{"formula": "AgBiF6Tl", "sg": "Cmmm", "xc": "DFT-r2SCAN", "theoretical density [g cm⁻³]": 7.53, "E_compound − E_competing phases [meV per atom]": 42, "atomization energy per atom [eV atom⁻¹]": 3.45}
{"formula": "AsFeInO", "sg": "P4/nmm", "xc": "DFT-r2SCAN", "theoretical density [g cm⁻³]": 6.88, "atomization energy per atom [eV atom⁻¹]": 3.80, "density of states at the Fermi energy [per eV per atom]": 0.136}